Calculated properties

Compound & Space group & System & Method & Remark & Result \\
\hline
orthorhombic IrO₄Ti & No. 65 & - & PBE & - & maximum distance from O to its first-shell neighbors 1.999 Å \\
tetragonal BaO₆SrZr₂ & No. 123 & uniaxially strained by -0.75% along [100] & PET-OMAD-S+D3(BJ) (machine-learned potential) & - & total energy per atom referenced to zero strain 0.786 meV/atom; applied uniaxial stress (σ > 0 for tension) -2.395 GPa \\
trigonal HfMo₄N₆Zr & No. 164 & - & PBE & - & mean atomic volume 11 A^3/atom \\
cubic MnTe & No. 225 & - & HSEsol & not the ground state & magnetization M 2.5 Bohr magnetons per atom \\
orthorhombic Hf₂O₁₀Sn₃ & No. 65 & - & AM05 & - & hole eff. mass (directional harmonic avg.) 1.709 m₀ \\
trigonal As₂Ga₆PSb₃ & No. 156 & - & r2SCAN & - & K_0 61 GPa \\
hexagonal Al₅W & No. 182 & - & LAK & - & density of states within about 0.4 eV of the Fermi energy 0.159 states/eV per atom \\
rutile GeO₂ & No. 136 & (100) in-plane biaxial strain of +2% & PBE & - & total energy per atom referenced to zero strain 8.518 meV/atom; mean in-plane stress (negative in compression) 7.258 GPa \\
trigonal Al₄AsPSb₂ & No. 156 & - & PBEsol & - & arithmetic mean of the Voigt and Reuss shear moduli 32.51 GPa; VRH Young's modulus 83.26 GPa; elastic stiffness constant C11 110.4 GPa; elastic stiffness constant C12 42.45 GPa; elastic stiffness constant C13 33.17 GPa \\
orthorhombic AlGaN₄Y₂ & No. 74 & ordered Imma structure with 62% unlike-atom pairs & MACE-MPA-0+D3(BJ) (machine-learned potential) & - & formation energy -1.1 eV/atom \\
CuAu-I ordered In₀.₅Ga₀.₅As & - & - & PBEsol & - & mean atomic volume 26 A^3/atom \\
rhombohedral N₈Pb₃Si₃ & No. 146 & - & HSE06 & - & calculated bandgap 1.4 eV \\
cubic O₃Sb₂ & - & - & rev-vdW-DF2 & - & CBM effective mass 0.56 m₀ \\
monoclinic GeO₆Si₂ & No. 5 & - & SCAN & doubtful: it includes the strain energy of another functional's geometry & formation energy -2.6 eV/atom \\
SSn & - & 2D form, constrained to the SnSe lattice & LDA & - & VBM depth below vacuum 5.2 eV \\
trigonal SSe₅Ti₃ & No. 156 & - & rev-vdW-DF2 & - & formation energy -1.2 eV/atom \\